DFT results

| crystal | symmetry | method | V/N [Å³ per atom] |
|---|---|---|---|
| Al2Ga2PAs3 | No. 160 | GFN1-xTB (tight binding) | 22.4 |